Computed values

BaLa3Sb3S in P-6m2 was studied in PBE0, where its calculated band gap equals 1.58 eV. SrCaHg4Bi4 in P2/m was studied in r2SCAN (remark: doubtful: it includes the strain energy of another functional's geometry), where its formation energy equals -0.34 eV/atom. N6Ta5 in P6_3/mcm, no. 193 (+1% uniaxial deformation along [11-20]) was studied in PET-OMAD-S (machine-learned potential), where its E_strained − E_unstrained equals 1.333 meV/atom and its stress along the uniaxial loading direction (positive for tension) equals 3.938 GPa. Within PBE, Ni2ScSi3 in I4/mmm, no. 139 is found to have a formation energy of -0.67 eV/atom. Within PET-OMat-S (machine-learned potential), NiPt2RuSi2 in R-3m, no. 166 is found to have a formation energy of -0.10 eV/atom. CdZnO2 in P4/mmm was studied in TPSS (remark: doubtful), where its DOS within ~0.2 eV of EF equals 0.034 states/eV per atom. Within MACE-MPA-0 (machine-learned potential), tetragonal perovskite strontium zirconate is found to have a relative energy vs. the Pm-3m polymorph of -42.87 meV/atom. AlBAs2 in P-62m was studied in r2SCAN+rVV10, where its DOS within ~0.4 eV of EF equals 0.101 states/eV per atom.